Simulation summary

When H2O adsorbed on the Ru(10-15) surface precovered with 13.3 × 10^14 O atoms/cm² (cell cross-section 1.35 nm^2) is calculated with rev-vdW-DF2 (remark: the layer rearranges into a higher form than its reference, and a lower one may exist; the search may have missed a lower arrangement of the layer), the q_Bader(ads) is 0.14 e, the Δφ on adsorption is -0.44 eV and the upper end of the adsorbate's harmonic vibrational spectrum is 3624 cm-1.

We ran r²SCAN+rVV10 on amorphous SiO2 bearing 4.1 OH per nm², with adsorbed H2S (coverage 0.69 × 10¹⁴ cm⁻², molecular state) (remark: one small patch, and a learned potential made the glass; the surface is metastable, as it has a lower form) and found that its total Bader charge summed over the adsorbate atoms, net of nuclear charge is 0.05 e and its adsorption-induced vacuum level shift is 0.13 eV.

When adsorbed CHF3 on bare Mo(110) (coverage 0.89 × 10¹⁴ cm⁻², molecular state) is calculated with r²SCAN+rVV10, the total Bader charge summed over the adsorbate atoms, net of nuclear charge is -0.07 e and the ΔΦ is -0.16 eV.